First-principles data

the Ta-Mn-Ni compound TaMnNi₂ in P4/mmm, No. 123 was studied in DFT (r2SCAN), where its unscreened plasma energy of free electrons equals 4.31 eV, its lowest plasmon equals 16.54 eV, its sunlight absorbed by an opaque piece equals 41 %, its daylight through a 10 nm film equals 13 %, its width of hyperbolic range equals 0.00 eV and its mean interband ε2 from 800 to 2500 nm equals 31.
the calcium gold germanide Ca₂Au₆Ge₃ in P6̄2m, No. 189 was studied in DFT (r2SCAN), where its unscreened plasma energy of free electrons equals 3.94 eV, its least unscreened plasma energy over polarisations equals 3.00 eV, its lowest plasmon equals 11.44 eV, its plasmonic quality −ε1/ε2 at 633 nm equals 0.31, its sunlight absorbed by an opaque piece equals 37 % and its daylight through a 10 nm film equals 27 %.
AuSSb in P2₁3, No. 198 was studied in DFT (r2SCAN), where its unscreened plasma energy of free electrons equals 3.07 eV, its lowest plasmon equals 16.62 eV, its plasmonic quality −ε1/ε2 at 633 nm equals 0.07, its sunlight absorbed by an opaque piece equals 48 %, its daylight through a 10 nm film equals 36 % and its mean interband ε2 from 800 to 2500 nm equals 28.
the Sc-Pd-In compound Sc₆Pd₂In in Immm, No. 71 was studied in DFT (r2SCAN), where its unscreened plasma energy of free electrons equals 1.48 eV, its least unscreened plasma energy over polarisations equals 1.32 eV, its lowest plasmon equals 12.54 eV, its plasmonic quality −ε1/ε2 at 633 nm equals 0.28, its sunlight absorbed by an opaque piece equals 43 % and its daylight through a 10 nm film equals 31 %.
Within DFT (r2SCAN), the Sc-Hf-Cu compound Sc₃HfCu₄ in R3̄m, No. 166 is found to have a unscreened plasma energy of free electrons of 4.49 eV, a least unscreened plasma energy over polarisations of 4.35 eV, a lowest plasmon of 13.33 eV, a plasmonic quality −ε1/ε2 at 633 nm of 0.19, a sunlight absorbed by an opaque piece of 43 % and a daylight through a 10 nm film of 46 %.
Within DFT (r2SCAN), Pt2AgGa2 in P4/mbm is found to have a unscreened plasma energy of free electrons of 5.44 eV, a least unscreened plasma energy over polarisations of 4.95 eV, a lowest plasmon of 14.06 eV, a plasmonic quality −ε1/ε2 at 633 nm of 0.21, a sunlight absorbed by an opaque piece of 42 % and a daylight through a 10 nm film of 30 %.
Within DFT (r2SCAN), La2Ag3Zn4Al in P-4m2 is found to have a unscreened plasma energy of free electrons of 4.28 eV, a least unscreened plasma energy over polarisations of 3.08 eV, a lowest plasmon of 11.51 eV, a plasmonic quality −ε1/ε2 at 633 nm of 0.50, a sunlight absorbed by an opaque piece of 32 % and a daylight through a 10 nm film of 32 %.
the zirconium chloride ZrCl₃ in P6₃/mcm, No. 193 was studied in r²SCAN+rVV10, where its unscreened plasma energy of free electrons equals 2.79 eV, its least unscreened plasma energy over polarisations equals 0.14 eV, its lowest plasmon equals 2.42 eV, its interband onset equals 0.38 eV, its width of clear window above plasmon equals 2.51 eV and its sunlight absorbed by an opaque piece equals 69 %.
Within DFT (r2SCAN), Sr2Ga2Sn3 in C2/m is found to have a unscreened plasma energy of free electrons of 4.05 eV, a least unscreened plasma energy over polarisations of 2.19 eV, a lowest plasmon of 12.16 eV, a plasmonic quality −ε1/ε2 at 633 nm of 0.05, a sunlight absorbed by an opaque piece of 39 % and a daylight through a 10 nm film of 21 %.
Within DFT (r2SCAN), the Ca-Ir-Ga compound CaIr₄Ga₆ in I4̄2m, No. 121 is found to have a unscreened plasma energy of free electrons of 2.60 eV, a least unscreened plasma energy over polarisations of 2.37 eV, a lowest plasmon of 14.21 eV, a plasmonic quality −ε1/ε2 at 633 nm of 0.11, a sunlight absorbed by an opaque piece of 46 % and a daylight through a 10 nm film of 33 %.
Sr3Hg2 in P4/mbm was studied in DFT (r2SCAN), where its unscreened plasma energy of free electrons equals 2.96 eV, its least unscreened plasma energy over polarisations equals 2.67 eV, its lowest plasmon equals 3.99 eV, its width of clear window above plasmon equals 0.00 eV, its plasmonic quality −ε1/ε2 at 633 nm equals 1.2 and its sunlight absorbed by an opaque piece equals 29 %.
Within DFT (r2SCAN), PuIr3B2 in P6/mmm is found to have a unscreened plasma energy of free electrons of 3.43 eV, a least unscreened plasma energy over polarisations of 3.35 eV, a lowest plasmon of 15.91 eV, a sunlight absorbed by an opaque piece of 49 %, a daylight through a 10 nm film of 27 % and a width of hyperbolic range of 0.00 eV.
the bismuth nickel selenide BiNiSe in P2₁3, No. 198 was studied in DFT (r2SCAN), where its unscreened plasma energy of free electrons equals 2.74 eV, its lowest plasmon equals 5.77 eV, its sunlight absorbed by an opaque piece equals 45 %, its daylight through a 10 nm film equals 20 % and its mean interband ε2 from 800 to 2500 nm equals 31.
Within DFT (r2SCAN), the La-Ir-Zn compound La₂IrZn₅ in Cmcm, No. 63 is found to have a unscreened plasma energy of free electrons of 3.15 eV, a least unscreened plasma energy over polarisations of 2.45 eV, a lowest plasmon of 12.71 eV, a plasmonic quality −ε1/ε2 at 633 nm of 0.48, a sunlight absorbed by an opaque piece of 33 % and a daylight through a 10 nm film of 27 %.
Within DFT (r2SCAN), Mg5Zn2Al in P63/mmc is found to have a unscreened plasma energy of free electrons of 5.37 eV, a least unscreened plasma energy over polarisations of 4.33 eV, a lowest plasmon of 11.63 eV, a plasmonic quality −ε1/ε2 at 633 nm of 0.71, a sunlight absorbed by an opaque piece of 25 % and a daylight through a 10 nm film of 11 %.
the magnesium iridium platinum germanide Mg₂Ir₃PtGe₄ in P4̄m2, No. 115 was studied in DFT (r2SCAN), where its unscreened plasma energy of free electrons equals 4.06 eV, its least unscreened plasma energy over polarisations equals 2.95 eV, its lowest plasmon equals 18.73 eV, its plasmonic quality −ε1/ε2 at 633 nm equals 0.01, its sunlight absorbed by an opaque piece equals 41 % and its daylight through a 10 nm film equals 23 %.
Within DFT (r2SCAN), the Zr-Zn-Bi compound Zr₅ZnBi₃ in P6₃/mcm, No. 193 is found to have a unscreened plasma energy of free electrons of 2.48 eV, a least unscreened plasma energy over polarisations of 2.32 eV, a lowest plasmon of 16.79 eV, a sunlight absorbed by an opaque piece of 46 %, a daylight through a 10 nm film of 27 % and a width of hyperbolic range of 0.00 eV.
the thorium magnesium palladium germanide ThMgPd₂Ge₂ in P3̄m1, No. 164 was studied in DFT (r2SCAN), where its unscreened plasma energy of free electrons equals 4.76 eV, its lowest plasmon equals 15.26 eV, its sunlight absorbed by an opaque piece equals 46 %, its daylight through a 10 nm film equals 32 %, its width of hyperbolic range equals 0.00 eV and its mean interband ε2 from 800 to 2500 nm equals 22.
Within DFT (r2SCAN), the Hf-Nb-Mo-Zn compound HfNbMoZn in P4mm, No. 99 is found to have a unscreened plasma energy of free electrons of 4.15 eV, a least unscreened plasma energy over polarisations of 3.90 eV, a lowest plasmon of 15.27 eV, a sunlight absorbed by an opaque piece of 43 %, a daylight through a 10 nm film of 21 % and a width of hyperbolic range of 0.00 eV.
La2AuIn7 in P4mm was studied in DFT (r2SCAN), where its unscreened plasma energy of free electrons equals 2.90 eV, its least unscreened plasma energy over polarisations equals 1.86 eV, its lowest plasmon equals 11.43 eV, its plasmonic quality −ε1/ε2 at 633 nm equals 0.19, its sunlight absorbed by an opaque piece equals 35 % and its daylight through a 10 nm film equals 17 %.
Within DFT (r2SCAN), the La-Ni-Al compound LaNiAl₃ in I4mm, No. 107 is found to have a unscreened plasma energy of free electrons of 4.49 eV, a least unscreened plasma energy over polarisations of 4.24 eV, a lowest plasmon of 13.89 eV, a plasmonic quality −ε1/ε2 at 633 nm of 0.09, a sunlight absorbed by an opaque piece of 42 % and a daylight through a 10 nm film of 25 %.
the Sr-Ir-Zn-Sn compound SrIrZnSn in R3m, No. 160 was studied in DFT (r2SCAN), where its unscreened plasma energy of free electrons equals 3.78 eV, its least unscreened plasma energy over polarisations equals 1.92 eV, its lowest plasmon equals 12.28 eV, its plasmonic quality −ε1/ε2 at 633 nm equals 0.77, its sunlight absorbed by an opaque piece equals 42 % and its daylight through a 10 nm film equals 40 %.
Within DFT (r2SCAN), the iron chromium nitride FeCrN₂ in I4̄2d, No. 122 is found to have a unscreened plasma energy of free electrons of 2.33 eV, a least unscreened plasma energy over polarisations of 2.11 eV, a lowest plasmon of 10.32 eV, a sunlight absorbed by an opaque piece of 57 %, a daylight through a 10 nm film of 34 % and a width of hyperbolic range of 0.00 eV.
the Ba-Ni-Cu-In compound Ba₂NiCuIn₆ in R3̄m, No. 166 was studied in DFT (r2SCAN), where its unscreened plasma energy of free electrons equals 2.99 eV, its least unscreened plasma energy over polarisations equals 2.82 eV, its lowest plasmon equals 10.50 eV, its plasmonic quality −ε1/ε2 at 633 nm equals 0.63, its sunlight absorbed by an opaque piece equals 34 % and its daylight through a 10 nm film equals 22 %.